RPBE predicts that an ordinary bond between two As atoms in the near-interface region of Al2O3 on (001)-oriented, As-terminated GaAs (1.0 Å into the GaAs from interface 1, the upper As-terminated (001) face of GaAs against Al2O3, total charge 0, reaction: As-As + H2O → As-OH + H-As) (remark: one path at one site in one model; an end point may not be fully relaxed; more than one step, with one saddle converged; not checked against measurements) has an Ea,fwd of 1.44 eV and a reverse energy barrier of 0.29 eV.